Computed values

[r²SCAN] BaSrPbO4 (space group Cmcm): mean Bader basin volume (Ba) = 24.2 Å³, mean Bader basin volume (Sr) = 18.6 Å³, mean Bader basin volume (Pb) = 12.8 Å³, mean Bader basin volume (O) = 15.8 Å³
[r²SCAN] BaSrPd₄Ge₂ (space group #187): interband ε2 (0.5 eV) = 10, interband ε2 (0.75 eV) = 4.4, interband ε2 (1 eV) = 4.7, interband ε2 (1.25 eV) = 5.5, interband ε2 (1.5 eV) = 11, interband ε2 (2 eV) = 8.2
[r²SCAN] CaAgTi(PO₄)₃ (space group #161): energy above hull = 100 meV/atom, cohesive energy = 5.34 eV/atom, density = 3.36 g/cm³
[r²SCAN] Y₂C (diyttrium carbide) (space group #63): permittivity at 633 nm (ε1) = 3.9, permittivity at 633 nm (ε2) = 11